nickel niobium nitride (NiNb2N4) [P-1] was studied in r²SCAN, where its mass density equals 6.05 g/cm^3, its formation energy ΔE_cp relative to the most competing phases equals 207 meV/atom and its E_coh per atom equals 5.85 eV per atom.